Simulation summary

HF adsorbed on H-terminated Ge(111), with one H on each top Ge atom, molecularly adsorbed at 0.80 per nm² by ωB97M-V//r2SCAN+rVV10 (remark: not checked against measurements) => adsorption energy (negative if bound) -0.13 eV
gas-phase dissociation MoO2(OMe) → MoO(OMe) + O by ωB97M-V//ωB97X-D3(BJ) (remark: not checked against measurements) => bond dissociation energy at 0 K 6.17 eV
dissociation step *CH3N(CH2)NH2 → *CH3NCH2 + *NH2 on the (110) facet of Mo by optB88-vdW//rev-vdW-DF2 (remark: the same calculation in rev-vdW-DF2 missed its lab check) => activation barrier from the adsorbed reactant 0.31 eV
AlSb in F-43m, Ge on Al's site by HSE (remark: this method missed its lab check on levels) => emission width at 300 K (hole capture at charge 0) 0.22 eV
C in Fd-3m, As on C's site next to Mg on C's site, in its lowest form at each charge by DD-r2SCAN => transition level above valence band (+1/0) 2.49 eV, pressure coefficient of the transition level's height above the valence band (+1/0) 9 meV/GPa, pressure coefficient of the transition level's depth below the conduction band (+1/0) -4 meV/GPa
short-circuited Rh/KNbO3/Rh heterostructure (tetragonal P4mm film, all layers (001)-oriented), 17 cation planes thick, ending in NbO2, fcc Rh strained to fit the film, abrupt single-domain model by r2SCAN+rVV10 (remark: not checked against measurements; sensitive to the k-mesh; carriers spilled into the film in r2SCAN+rVV10, so barriers and fields reflect a pinned band edge, not the interface) => out-of-plane electric field in the film (negative if it opposes the polarization) -2.0 MV/cm
O-covered Pt(111) at a coverage of 11.2 O atoms/nm², starting from the clean surface, cell area 0.80 nm² by r2SCAN+rVV10 (remark: a rebuilt layer, which a real surface needn't reach; r2SCAN+rVV10's magnetism here may be an artefact; this method missed its lab check on level shifts) => work function 6.47 eV, change in work function from the unmodified surface 0.68 eV
low-density amorphous structure of InGaZnO4 at 4.75 grams per cubic centimetre, Zn atom (bonded to 4 O at 1.91 to 1.99 Å), defect-free quenched configuration #3 by r2SCAN with semicore states (remark: such values missed their lab check; a learned potential made the glass; the sign means little, as η is near 1) => quadrupole coupling C_Q of ⁶⁷Zn 22.9 MHz